Relaxed structures from a DFT study of an ordered monolayer of the carboxylic acid C19H38O2 (R-COOH → RCOO* + ½ H2, R = octadecyl) on bare Pd(111)

They can include metastable forms, forms that only their symmetry keeps from distorting, and reference structures, such as a clean host or a free molecule. Many lattices were held, and may come from another functional. Learned potentials proposed many of the starting structures, and made any amorphous part.

A slab (19 C, 37 H, 2 O and 12 Pd atoms), relaxed in rev-vdW-DF2 with the first 6 atoms held:
70
Lattice="-4.1264 2.3824 0 0 -4.7647 0 0 0 54" pbc="T T F"
Pd -2.751 -3.176 1
Pd 0 -3.176 1
Pd -1.375 -0.794 1
Pd -1.375 -3.97 3.246
Pd -2.751 -1.588 3.246
Pd 0 -1.588 3.246
Pd -4.113 -2.374 5.514
Pd -1.382 -2.405 5.514
Pd -2.752 -0.003 5.486
Pd -1.353 -0.808 7.711
Pd -4.09 -0.818 7.788
Pd -2.716 1.569 7.807
O -4.091 -0.556 9.859
O -2.945 1.417 9.895
C -3.631 0.485 10.432
H -0.775 -1.081 11.886
C -3.992 0.669 11.895
H -0.878 -3.597 12.077
H -3.204 1.268 12.378
C -0.144 -3.006 12.652
H -3.349 -1.234 12.69
H -1.586 -2.142 14.01
C -0.661 -2.75 14.066
H -1.673 0.118 14.285
H -4.059 0.248 14.629
H -0.027 -4.63 14.924
C -0.952 -4.025 14.85
H -2.422 -3.151 16.174
C -1.501 -3.761 16.251
H -2.521 -0.888 16.468
H -0.779 -3.141 16.818
C -1.805 -0.266 17.039
H -0.883 -0.872 17.125
H -3.29 0.608 18.349
C -2.367 0.002 18.435
H -3.389 -1.889 18.649
H -1.653 0.625 19.007
C -2.673 -1.269 19.221
H -1.75 -1.876 19.306
H -0.028 -2.774 20.53
C -3.234 -1.001 20.616
H -0.131 -0.511 20.828
H -2.518 -0.382 21.19
C -3.547 -2.27 21.404
H -2.626 -2.876 21.502
H -0.914 -3.763 22.69
C -4.123 -1.992 22.791
H -1.031 -1.496 23.014
H -3.411 -1.37 23.367
C -0.322 -0.87 23.588
H -3.531 0.903 23.701
H -1.824 0.04 24.851
C -0.907 -0.57 24.968
H -1.948 -2.449 25.231
H -0.198 0.064 25.535
C -1.235 -1.813 25.79
H -0.319 -2.423 25.911
H -2.732 -0.881 27.043
C -1.811 -1.484 27.166
H -2.841 1.403 27.487
H -1.101 -0.834 27.712
C -2.122 -2.709 28.02
H -1.201 -3.312 28.141
H -3.615 -1.777 29.269
C -2.679 -2.352 29.398
H -3.652 0.504 29.801
H -1.975 -1.671 29.907
C -2.944 1.197 30.282
H -2.013 0.638 30.472
H -3.365 1.487 31.257

A slab (19 C, 37 H, 2 O and 12 Pd atoms), relaxed in rev-vdW-DF2 with the first 6 atoms held:
70
Lattice="-4.1264 2.3824 0 0 -4.7647 0 0 0 54" pbc="T T F"
Pd -2.751 -3.176 1
Pd 0 -3.176 1
Pd -1.375 -0.794 1
Pd -1.375 -3.97 3.246
Pd -2.751 -1.588 3.246
Pd 0 -1.588 3.246
Pd -4.112 -2.377 5.514
Pd -1.377 -2.383 5.487
Pd -2.773 0.003 5.514
Pd -1.376 -0.768 7.712
Pd -2.753 -3.132 7.79
Pd -4.125 -0.754 7.807
O -2.52 -3.27 9.862
O -0.239 -3.267 9.892
C -1.387 -3.4 10.431
C -1.404 -3.814 11.892
H -1.306 -0.153 11.875
H -3.54 1.007 12.081
H -0.49 -3.431 12.375
H -2.733 -2.318 12.706
C -2.662 1.344 12.656
H -2.62 -0.349 13.997
C -2.691 0.754 14.065
H -0.713 -1.574 14.293
H -1.794 -3.688 14.628
C -3.941 1.125 14.857
H -4.011 2.228 14.937
H -3.912 -0.591 16.173
C -3.977 0.511 16.255
H -1.998 -1.812 16.498
H -3.075 0.823 16.817
C -1.095 -1.501 17.057
H -1.159 -0.399 17.142
H -1.055 -3.224 18.365
C -1.121 -2.122 18.453
H -3.267 -2.073 18.713
H -0.217 -1.811 19.01
C -2.36 -1.757 19.265
H -2.429 -0.655 19.352
H -2.301 1.284 20.571
C -2.371 -2.379 20.66
H -0.388 0.055 20.933
H -1.462 -2.066 21.209
C -3.604 -2.022 21.485
H -3.669 -0.922 21.588
H -3.537 1 22.764
C -3.611 -2.665 22.871
H -1.628 -0.245 23.147
H -2.702 -2.357 23.423
C -0.719 0.057 23.702
H -0.79 -3.609 23.82
H -0.639 -1.703 24.955
C -0.719 -0.605 25.079
H -2.862 -0.582 25.372
H -3.935 2.082 25.631
C -1.949 -0.286 25.924
H -2.024 0.81 26.062
H -1.868 -2.066 27.148
C -1.931 -0.97 27.29
H -4.068 -0.943 27.646
H -1.006 -0.686 27.828
C -3.137 -0.647 28.167
H -3.206 0.45 28.304
H -3.047 -2.422 29.391
C -3.078 -1.326 29.535
H -1.083 -3.611 29.986
H -2.125 -1.062 30.029
C -0.119 -3.345 30.448
H -0.138 -2.262 30.653
H -0.053 -3.867 31.416

A slab (19 C, 37 H, 2 O and 12 Pd atoms), relaxed in rev-vdW-DF2 with the first 6 atoms held:
70
Lattice="-4.1264 2.3824 0 0 -4.7647 0 0 0 54" pbc="T T F"
Pd -2.751 -3.176 1
Pd 0 -3.176 1
Pd -1.375 -0.794 1
Pd -1.375 -3.97 3.246
Pd -2.751 -1.588 3.246
Pd 0 -1.588 3.246
Pd -1.375 -2.367 5.521
Pd -2.727 0.011 5.477
Pd -4.111 2.373 5.514
Pd -4.058 -0.768 7.702
Pd -2.662 -3.146 7.801
Pd -1.297 -0.753 7.807
O -1.649 -0.676 9.886
O -2.851 1.261 9.855
C -2.532 0.124 10.349
H -3.891 -1.232 11.159
C -3.335 -0.352 11.543
H -4.071 0.427 11.784
H -1.674 -1.381 12.471
C -2.534 -0.764 12.779
H -3.709 -2.501 13.258
H -2.127 0.135 13.277
C -3.408 -1.557 13.751
H -0.222 -3.381 13.93
H -1.783 -2.373 14.931
C -2.758 -1.877 15.095
H -3.854 1.055 15.413
H -2.534 -0.938 15.636
C -3.64 1.993 15.963
H -0.497 0.101 16.107
H -2.064 1.161 17.193
C -3.048 1.649 17.329
H -0.022 -2.574 17.584
H -2.848 -2.185 17.892
C -3.955 0.738 18.153
H -0.816 -1.158 18.274
H -2.414 -0.111 19.417
C -3.401 0.379 19.531
H -0.395 -3.838 19.746
H -3.212 1.305 20.107
C -0.203 -2.916 20.328
H -1.188 -2.422 20.438
H -2.81 -1.402 21.601
C -3.795 -0.908 21.709
H -0.793 -0.36 21.916
H -3.605 0.013 22.292
C -0.605 -4.201 22.497
H -1.591 -3.707 22.601
H -3.22 -2.686 23.779
C -0.077 -4.57 23.882
H -1.203 -1.637 24.103
H -4.011 -1.263 24.459
C -1.017 -0.708 24.674
H -2.003 -0.212 24.768
H -3.636 0.826 25.974
C -0.495 -1.06 26.066
H -1.614 -2.894 26.304
H -0.309 -0.128 26.633
C -1.438 -1.955 26.863
H -2.427 -1.462 26.94
H -4.07 -0.4 28.195
C -0.93 -2.284 28.266
H -2.047 0.651 28.52
H -0.753 -1.344 28.822
C -1.884 -3.166 29.066
H -2.872 -2.674 29.116
H -0.41 -3.971 30.462
C -1.389 -3.463 30.481
H -2.091 0.654 31.03
H -1.267 -2.533 31.06

A slab (12 Pd atoms), relaxed in rev-vdW-DF2 with the first 6 atoms held:
12
Lattice="-4.1264 2.3824 0 0 -4.7647 0 0 0 54" pbc="T T F"
Pd -2.751 -3.176 1
Pd 0 -3.176 1
Pd -1.375 -0.794 1
Pd -1.375 -3.97 3.246
Pd -2.751 -1.588 3.246
Pd 0 -1.588 3.246
Pd -1.378 -2.382 5.502
Pd -2.753 0 5.503
Pd -0.002 0 5.502
Pd -2.755 -3.173 7.778
Pd -0.004 -3.173 7.779
Pd -1.379 -0.791 7.778

A slab (38 C, 74 H, 4 O and 28 Pd atoms), relaxed in rev-vdW-DF2 with the first 14 atoms held:
144
Lattice="-9.6282 2.3824 0 0 -4.7647 0 0 0 54" pbc="T T F"
Pd -5.502 -3.176 1
Pd -2.751 -3.176 1
Pd 0 -3.176 1
Pd -6.877 -0.794 1
Pd -4.126 -0.794 1
Pd -1.375 -0.794 1
Pd -8.253 1.589 1
Pd -1.375 -3.97 3.246
Pd -8.253 -1.588 3.246
Pd -5.502 -1.588 3.246
Pd -2.751 -1.588 3.246
Pd 0 -1.588 3.246
Pd -6.877 0.795 3.246
Pd -4.126 0.795 3.246
Pd -6.893 -2.361 5.529
Pd -4.131 -2.378 5.473
Pd -1.364 -2.382 5.477
Pd -8.245 0.012 5.501
Pd -5.492 -0.003 5.509
Pd -2.74 -0.01 5.477
Pd -9.625 2.364 5.561
Pd -2.741 -3.184 7.682
Pd -5.483 -3.148 7.726
Pd -9.627 -0.766 7.742
Pd -6.879 -0.772 7.798
Pd -4.133 -0.762 7.757
Pd -1.356 -0.769 7.81
Pd -8.242 1.608 7.865
O -3.94 -1.022 9.825
O -1.667 -1.239 9.851
O -6.9 -0.571 9.861
O -8.071 1.382 9.964
C -2.839 -1.474 10.299
C -7.462 0.389 10.485
H -3.595 -3.257 11.096
H -1.093 -3.45 11.284
C -2.981 -2.414 11.476
H -6.164 -1.442 11.993
C -7.427 0.301 12.006
C -1.677 -2.93 12.066
H -3.606 -1.919 12.239
H -8.378 -0.187 12.294
H -1.06 -2.077 12.403
H -5.304 0.05 12.362
H -7.465 1.327 12.412
C -6.244 -0.5 12.562
H -2.535 0.023 12.872
C -1.952 -3.873 13.234
H -0.037 -0.113 13.2
C -0.69 -4.364 13.933
H -2.599 -3.365 13.975
H -5.162 -2.598 13.965
C -6.367 -0.805 14.059
H -7.328 -1.323 14.246
H -0.114 -3.492 14.298
H -4.259 -1.151 14.438
C -5.222 -1.68 14.583
H -6.408 0.137 14.641
H -1.54 -1.418 14.742
C -0.988 -0.529 15.106
H -8.678 0.892 15.152
H -1.671 -0.017 15.812
H -4.187 0.87 15.898
C -9.364 1.406 15.854
C -5.359 -2.082 16.054
H -6.328 -2.596 16.204
H -8.816 -2.466 16.214
H -3.256 -2.477 16.398
C -4.227 -2.992 16.54
H -0.576 -2.792 16.68
H -5.395 -1.172 16.685
C -0.033 -1.894 17.037
H -7.717 -0.454 17.088
H -0.723 -1.381 17.734
H -3.197 -0.473 17.829
C -8.405 0.057 17.789
C -4.362 -3.421 18.003
H -5.333 0.831 18.146
H -7.864 0.957 18.142
H -2.26 -3.828 18.337
C -3.233 0.425 18.476
H -4.396 -2.521 18.648
H -9.236 -1.757 18.625
H -6.747 -1.8 19.017
C -8.693 -0.858 18.977
C -7.431 -1.288 19.722
H -9.379 -0.344 19.678
H -2.21 -1.829 19.767
C -3.371 -0.009 19.937
H -4.345 -0.521 20.076
H -6.887 -0.388 20.071
H -1.272 -0.419 20.276
C -2.246 -0.93 20.413
H -3.407 -3.876 20.585
H -8.259 1.664 20.561
H -5.768 -3.149 20.946
C -7.713 -2.203 20.911
H -8.395 -1.689 21.616
H -1.224 -3.179 21.71
C -6.45 -2.638 21.652
C -2.391 -1.362 21.873
H -3.363 -1.876 22.008
H -5.904 -1.741 22.005
H -0.292 -1.767 22.221
C -1.265 -2.279 22.354
H -2.43 -0.464 22.519
H -7.281 0.312 22.484
C -6.735 1.208 22.838
H -4.791 0.258 22.884
H -7.421 1.72 23.542
C -5.477 0.77 23.586
H -0.241 -4.521 23.662
C -1.416 -2.709 23.814
H -2.388 -3.225 23.945
H -4.931 -3.098 23.941
H -8.947 -0.721 24.177
C -0.29 -3.62 24.304
H -6.31 -1.046 24.413
H -1.462 -1.809 24.457
H -3.827 -1.094 24.848
C -5.772 -0.147 24.772
C -4.521 -0.577 25.538
H -6.467 0.366 25.465
H -8.886 1.297 25.631
C -0.449 -4.047 25.764
H -1.417 0.193 25.889
H -3.982 0.323 25.894
H -7.979 -2.039 26.139
C -8.947 2.202 26.266
H -0.509 -3.146 26.404
H -5.353 -2.389 26.372
C -4.823 -1.487 26.731
H -2.854 -2.423 26.847
H -5.525 -0.97 27.412
C -3.568 -1.897 27.502
H -7.856 -0.001 27.619
C -9.107 1.782 27.729
H -0.434 -1.146 27.847
H -3.052 -1.013 27.914
C -7.952 0.914 28.227
H -6.993 1.456 28.163
H -3.807 -2.568 28.343
H -9.194 -2.078 28.359
H -8.094 0.607 29.275

A slab (38 C, 74 H, 4 O and 28 Pd atoms), relaxed in rev-vdW-DF2 with the first 14 atoms held:
144
Lattice="-9.6282 2.3824 0 0 -4.7647 0 0 0 54" pbc="T T F"
Pd -5.502 -3.176 1
Pd -2.751 -3.176 1
Pd 0 -3.176 1
Pd -6.877 -0.794 1
Pd -4.126 -0.794 1
Pd -1.375 -0.794 1
Pd -8.253 1.589 1
Pd -1.375 -3.97 3.246
Pd -8.253 -1.588 3.246
Pd -5.502 -1.588 3.246
Pd -2.751 -1.588 3.246
Pd 0 -1.588 3.246
Pd -6.877 0.795 3.246
Pd -4.126 0.795 3.246
Pd -6.88 -2.369 5.49
Pd -4.118 -2.384 5.478
Pd -1.346 -2.391 5.529
Pd -8.253 -0.001 5.48
Pd -5.495 -0.005 5.503
Pd -2.745 -0.017 5.492
Pd -0.03 -0.006 5.542
Pd -2.751 -3.197 7.704
Pd -5.496 -3.149 7.727
Pd -8.237 1.591 7.717
Pd -9.608 -0.799 7.821
Pd -6.86 -0.769 7.763
Pd -4.137 -0.762 7.761
Pd -1.379 -0.805 7.867
O -4.064 -1.002 9.829
O -6.994 -0.551 9.831
O -1.818 -1.38 9.91
O -9.24 -0.936 9.895
C -3.011 -1.548 10.325
C -8.106 -0.722 10.435
H -3.954 -3.284 11.029
H -1.511 -3.721 11.344
C -3.289 -2.512 11.467
H -6.639 -2.303 12.034
C -8.054 -0.674 11.951
C -2.072 -3.16 12.11
H -3.911 -1.983 12.21
H -8.119 0.392 12.249
H -8.961 -1.163 12.331
H -5.91 -0.717 12.271
H -1.386 -2.373 12.472
C -6.795 -1.325 12.53
H -3.107 -0.129 12.898
H -0.616 -0.457 13.227
C -2.454 -4.082 13.269
H -3.06 -3.527 14.01
H -5.582 -3.249 14.023
C -6.896 -1.539 14.041
C -1.233 0.088 13.969
H -0.599 -3.85 14.344
H -7.828 -2.092 14.266
H -4.779 -1.738 14.474
C -5.712 -2.319 14.612
H -6.988 -0.562 14.558
H -2.155 -1.704 14.766
C -1.561 -0.846 15.133
H -9.283 0.507 15.12
C -0.31 -1.356 15.848
H -2.207 -0.318 15.86
H -4.651 0.298 15.977
C -5.868 -2.686 16.089
H -6.828 1.543 16.231
H -9.352 1.893 16.212
H -3.765 -3.022 16.482
C -4.726 -3.559 16.609
H -1.17 -3.17 16.66
H -5.94 -1.764 16.698
C -0.604 -2.289 17.021
H -8.303 -0.89 17.032
H -1.272 -1.774 17.74
C -8.972 -0.374 17.749
H -3.705 -1.019 17.915
H -8.409 0.51 18.105
C -4.883 0.788 18.071
H -5.853 0.268 18.202
H -2.784 0.399 18.43
H -0.187 -4.57 18.578
C -3.754 -0.12 18.56
H -4.933 -3.074 18.71
C -9.259 -1.298 18.932
H -7.323 -2.264 18.958
H -0.306 -3.165 19.643
C -7.998 -1.748 19.668
H -2.735 -2.366 19.845
H -7.442 -0.856 20.02
C -3.904 -0.553 20.018
H -4.876 -1.069 20.15
H -1.805 -0.954 20.361
C -2.777 -1.469 20.494
H -8.835 1.205 20.506
H -3.946 0.344 20.666
C -8.283 -2.666 20.857
H -6.341 1.142 20.889
H -8.961 -2.15 21.564
C -7.02 1.656 21.597
H -1.75 -3.719 21.774
H -6.47 -2.213 21.948
C -2.92 -1.907 21.952
H -3.892 -2.423 22.087
H -0.82 -2.307 22.292
C -1.792 -2.823 22.425
H -7.853 -0.158 22.435
H -2.961 -1.011 22.602
H -5.36 -0.218 22.824
C -7.303 0.738 22.786
C -6.041 0.298 23.529
H -7.984 1.252 23.493
H -0.759 -0.304 23.712
C -1.937 -3.261 23.882
H -5.492 1.195 23.878
H -2.907 -3.78 24.014
H -9.466 -1.269 24.23
C -0.807 -4.172 24.361
H -6.868 -1.516 24.369
H -1.983 -2.364 24.53
C -6.326 -0.616 24.721
H -4.379 -1.562 24.779
H -7.015 -0.101 25.418
C -5.068 -1.045 25.475
H -9.389 0.742 25.667
H -4.525 -0.145 25.825
C -0.957 0.158 25.819
H -1.922 -0.371 25.946
H -8.484 -2.592 26.175
H -5.892 -2.857 26.317
C -9.448 1.644 26.308
H -1.017 -3.709 26.464
C -5.356 -1.956 26.67
H -3.388 -2.895 26.762
C -4.094 -2.369 27.426
H -6.049 -1.44 27.361
H -8.345 -0.565 27.643
H -3.571 -1.488 27.834
C -9.595 1.217 27.769
H -0.92 -1.712 27.893
H -7.477 0.891 28.179
H -4.324 -3.041 28.269
C -8.434 0.349 28.253
H -0.048 -0.264 28.404
H -8.565 0.04 29.302

A slab (38 C, 74 H, 4 O and 28 Pd atoms), relaxed in rev-vdW-DF2 with the first 14 atoms held:
144
Lattice="-9.6282 2.3824 0 0 -4.7647 0 0 0 54" pbc="T T F"
Pd -5.502 -3.176 1
Pd -2.751 -3.176 1
Pd 0 -3.176 1
Pd -6.877 -0.794 1
Pd -4.126 -0.794 1
Pd -1.375 -0.794 1
Pd -8.253 1.589 1
Pd -1.375 -3.97 3.246
Pd -8.253 -1.588 3.246
Pd -5.502 -1.588 3.246
Pd -2.751 -1.588 3.246
Pd 0 -1.588 3.246
Pd -6.877 0.795 3.246
Pd -4.126 0.795 3.246
Pd -6.862 -2.374 5.495
Pd -4.114 -2.372 5.54
Pd -1.38 -2.411 5.513
Pd -8.249 -0.008 5.469
Pd -5.5 -0.011 5.528
Pd -2.762 -0.007 5.498
Pd -0.005 -0.004 5.479
Pd -1.367 -0.824 7.716
Pd -8.253 1.568 7.689
Pd -5.517 -3.194 7.751
Pd -2.756 -3.206 7.808
Pd -0.006 -3.211 7.759
Pd -6.877 -0.818 7.8
Pd -4.124 -0.818 7.853
O -9.451 -0.61 9.825
O -2.785 -3.415 9.88
O -3.959 -0.604 9.949
O -7.171 -0.48 9.867
C -8.332 -0.31 10.367
C -3.335 0.372 10.486
H -7.226 -2.69 11.334
C -8.419 0.311 11.744
H -9.391 0.828 11.808
H -1.998 -2.636 12.043
C -3.276 0.399 12.01
H -6.313 0.71 11.967
C -7.267 1.254 12.074
H -4.22 0.88 12.33
H -1.15 -4.142 12.374
H -3.319 -0.642 12.374
H -8.459 -0.514 12.48
C -2.086 -3.591 12.588
H -6.244 -1.152 13.194
C -7.409 1.808 13.488
H -8.385 -2.438 13.587
H -5.314 -2.526 13.787
C -6.287 -2.007 13.894
H -0.994 -1.535 14.026
C -2.211 -3.32 14.092
H -7.453 0.968 14.208
H -3.172 -2.804 14.286
H -0.106 -2.986 14.499
C -1.069 -2.455 14.638
H -2.262 0.492 14.655
H -5.282 0.313 15.095
C -6.432 -1.507 15.328
H -7.408 -0.994 15.443
H -4.335 -1.079 15.625
C -5.31 -0.57 15.763
H -6.472 -2.374 16.016
H -0.035 -0.248 15.952
C -1.212 -2.059 16.111
H -2.181 -1.543 16.26
H -8.736 0.718 16.45
C -0.078 -1.149 16.596
H -1.255 -2.968 16.742
H -4.286 -3.058 17.002
C -5.44 -0.113 17.213
H -6.414 0.397 17.351
H -3.34 0.306 17.51
C -4.313 0.815 17.658
H -8.666 -1.28 17.86
H -5.472 -0.999 17.876
C -0.2 -0.716 18.06
H -1.17 -0.204 18.212
H -7.722 -2.685 18.36
C -8.694 -2.174 18.514
H -0.229 -1.612 18.71
H -3.281 -1.688 18.904
C -4.434 -3.507 19.114
H -5.408 -2.999 19.264
H -2.332 -3.09 19.401
C -3.304 -2.582 19.558
H -7.649 0.091 19.757
H -4.461 0.365 19.77
C -8.802 -1.73 19.974
H -0.146 -3.604 20.133
H -6.697 -1.308 20.256
C -7.669 -0.8 20.414
H -8.823 2.143 20.631
H -2.261 -0.324 20.803
C -3.415 -2.143 21.017
H -4.388 -1.636 21.174
H -1.312 -1.727 21.298
C -2.283 -1.218 21.457
H -3.437 -3.037 21.67
H -6.62 1.468 21.655
C -7.772 -0.354 21.874
H -8.744 0.154 22.035
H -5.667 0.069 22.155
C -6.64 0.576 22.312
H -7.791 -1.245 22.531
H -1.232 -3.727 22.703
C -2.392 -0.778 22.915
H -3.364 -0.269 23.072
H -0.288 -0.368 23.202
C -1.258 0.145 23.358
H -5.591 -1.923 23.563
H -2.416 -1.672 23.569
C -6.747 1.021 23.771
H -7.719 1.53 23.928
H -4.643 -3.325 24.06
C -5.615 -2.817 24.216
H -6.77 0.129 24.426
H -0.202 -2.37 24.617
C -1.372 -4.181 24.816
H -2.342 -3.667 24.967
H -8.896 -1.398 25.118
C -0.237 -3.265 25.269
H -4.55 -0.57 25.489
H -1.406 -0.311 25.468
C -5.727 -2.38 25.677
H -6.694 -1.863 25.831
H -3.621 -1.986 25.983
C -4.589 -1.468 26.135
H -5.762 -3.276 26.326
H -8.771 1.364 26.536
C -0.354 -2.824 26.728
H -1.319 -2.301 26.87
H -7.868 -0.06 27.091
C -8.834 0.464 27.17
H -0.398 -3.717 27.378
H -3.465 0.751 27.426
C -4.706 -1.036 27.598
H -5.663 -0.501 27.742
H -2.587 -0.685 27.989
C -3.549 -0.149 28.056
H -4.764 -1.935 28.239
H -8.95 0.794 28.215
H -3.675 0.18 29.099

A slab (28 Pd atoms), relaxed in rev-vdW-DF2 with the first 14 atoms held:
28
Lattice="-9.6282 2.3824 0 0 -4.7647 0 0 0 54" pbc="T T F"
Pd -5.502 -3.176 1
Pd -2.751 -3.176 1
Pd 0 -3.176 1
Pd -6.877 -0.794 1
Pd -4.126 -0.794 1
Pd -1.375 -0.794 1
Pd -8.253 1.589 1
Pd -1.375 -3.97 3.246
Pd -8.253 -1.588 3.246
Pd -5.502 -1.588 3.246
Pd -2.751 -1.588 3.246
Pd 0 -1.588 3.246
Pd -6.877 0.795 3.246
Pd -4.126 0.795 3.246
Pd -6.873 -2.383 5.499
Pd -4.122 -2.386 5.5
Pd -1.37 -2.385 5.5
Pd -8.248 0 5.5
Pd -5.496 -0.002 5.5
Pd -2.745 -0.004 5.5
Pd -9.624 2.382 5.499
Pd -5.495 -3.183 7.774
Pd -2.743 -3.183 7.773
Pd -9.62 -0.8 7.774
Pd -6.869 -0.8 7.775
Pd -4.119 -0.801 7.774
Pd -1.368 -0.801 7.775
Pd -8.245 1.582 7.772

A slab (19 C, 37 H, 2 O and 16 Pd atoms), relaxed in rev-vdW-DF2 with the first 8 atoms held:
74
Lattice="-5.5019 0 0 0 -4.7647 0 0 0 54" pbc="T T F"
Pd -2.751 -3.176 1
Pd 0 -3.176 1
Pd -4.126 -0.794 1
Pd -1.375 -0.794 1
Pd -4.126 -3.97 3.246
Pd -1.375 -3.97 3.246
Pd -2.751 -1.588 3.246
Pd 0 -1.588 3.246
Pd -4.123 -2.384 5.485
Pd -1.381 -2.383 5.485
Pd -0.003 -0.014 5.49
Pd -2.751 -0.022 5.553
Pd 0 -3.178 7.695
Pd -2.751 -3.147 7.746
Pd -4.117 -0.763 7.804
Pd -1.38 -0.769 7.822
O -1.133 -1.097 9.89
O -4.353 -1.037 9.862
C -5.479 -1.324 10.389
H -3.61 -3.104 11.32
H -0.645 -2.903 11.617
C -5.451 -2.05 11.723
C -4.062 -2.527 12.147
H -3.4 -1.656 12.303
H -0.405 -1.391 12.487
H -2.234 -4.394 13.041
H -4.753 -4.274 13.219
C -4.113 -3.39 13.407
C -2.734 -3.858 13.873
H -2.101 -2.975 14.091
H -4.607 -2.832 14.228
H -0.876 -0.964 14.785
H -3.401 -0.89 14.881
C -2.787 -4.761 15.105
C -1.41 -0.438 15.601
H -0.796 -4.309 15.831
H -3.317 -4.232 15.923
H -5.056 -2.308 16.509
H -2.079 -2.24 16.6
C -1.467 -1.345 16.83
C -0.089 -1.785 17.327
H -4.98 -0.89 17.559
H -2.002 -0.82 17.648
H -3.738 -3.661 18.227
H -0.761 -3.587 18.324
C -0.146 -2.694 18.554
C -4.271 -3.138 19.047
H -3.657 -2.245 19.279
H -0.678 -2.17 19.374
H -2.419 -0.254 19.945
H -4.943 -0.175 20.043
C -4.327 -4.048 20.274
C -2.95 -4.494 20.765
H -2.335 -3.603 20.997
H -4.857 -3.524 21.094
H -1.101 -1.615 21.673
H -3.624 -1.531 21.76
C -3.009 -0.639 21.992
C -1.633 -1.084 22.489
H -1.017 -0.192 22.715
H -3.541 -0.114 22.81
H -5.298 -2.98 23.414
H -2.313 -2.877 23.495
C -1.696 -1.986 23.722
C -0.322 -2.432 24.222
H -5.201 -1.542 24.433
H -2.226 -1.454 24.537
H -3.958 -4.3 25.186
H -0.998 -4.207 25.258
C -0.382 -3.313 25.471
C -4.503 -3.742 25.966
H -3.887 -2.867 26.231
H -0.912 -2.765 26.274
H -4.57 -4.389 26.855

A slab (19 C, 37 H, 2 O and 16 Pd atoms), relaxed in rev-vdW-DF2 with the first 8 atoms held:
74
Lattice="2.7509 4.7647 0 -2.7509 4.7647 0 0 0 54" pbc="T T F"
Pd 0 1.589 1
Pd -1.375 3.971 1
Pd 1.376 3.971 1
Pd 0 6.354 1
Pd 0 3.177 3.246
Pd -1.375 5.559 3.246
Pd 1.376 5.559 3.246
Pd 0 7.942 3.246
Pd 0.004 0.017 5.488
Pd -1.372 2.392 5.507
Pd 0.005 4.781 5.489
Pd -1.369 7.137 5.544
Pd -1.369 4.011 7.739
Pd 1.385 4.009 7.712
Pd 0.017 1.646 7.814
Pd 0.001 6.402 7.833
O -0.218 1.32 9.876
O 0.253 5.986 9.89
C 1.412 5.705 10.358
H -2.105 3.955 11.183
H 0.869 3.894 11.277
C 1.446 4.793 11.57
C 0.096 9.165 12.033
H -2.087 5.306 12.316
H 0.863 5.269 12.379
H -0.704 2.616 12.904
H -0.48 7.262 12.882
C 0.054 8.181 13.201
C -1.309 3.047 13.726
H 2.206 3.843 14.028
H -0.779 3.97 14.035
H 0.661 1.299 14.645
H 0.887 5.906 14.597
C 1.404 6.837 14.903
C 0.036 1.723 15.454
H 0.785 7.267 15.714
H 0.548 2.654 15.772
H 2.236 4.577 16.307
H -0.745 4.755 16.38
C -0.008 0.745 16.627
C -1.38 5.165 17.19
H -0.64 1.165 17.434
H -0.877 6.096 17.523
H 0.817 8.009 18.014
H 0.585 3.414 18.103
C -1.429 4.172 18.35
C -0.052 3.821 18.913
H -2.063 4.582 19.159
H 0.452 4.747 19.253
H -0.605 1.893 19.725
H -0.836 6.839 19.833
C -0.105 2.821 20.068
C 1.27 2.475 20.639
H -0.746 3.226 20.875
H 1.766 3.404 20.987
H -2.032 5.307 21.442
H 0.482 5.489 21.571
C -1.539 6.237 21.791
C -0.167 5.892 22.372
H 0.563 1.872 22.594
H 0.327 6.822 22.719
H -0.724 3.963 23.177
H 1.789 4.142 23.319
C -0.232 4.893 23.527
C 1.136 4.548 24.116
H -0.884 5.296 24.325
H 1.629 5.477 24.465
H 0.578 2.622 24.923
H 0.357 7.563 25.083
C 1.068 3.551 25.273
C -0.308 7.985 25.854
H 0.414 3.959 26.066
H 0.182 8.89 26.25
H -0.376 7.254 26.676

A slab (16 Pd atoms), relaxed in rev-vdW-DF2 with the first 8 atoms held:
16
Lattice="2.7509 4.7647 0 -2.7509 4.7647 0 0 0 54" pbc="T T F"
Pd 0 1.589 1
Pd -1.375 3.971 1
Pd 1.376 3.971 1
Pd 0 6.354 1
Pd 0 3.177 3.246
Pd -1.375 5.559 3.246
Pd 1.376 5.559 3.246
Pd 0 7.942 3.246
Pd 1.375 2.382 5.507
Pd -2.749 4.766 5.508
Pd 0.001 4.764 5.507
Pd 1.375 7.147 5.507
Pd 0.004 1.587 7.784
Pd -1.374 3.97 7.784
Pd 1.376 3.97 7.785
Pd 0.003 6.354 7.784
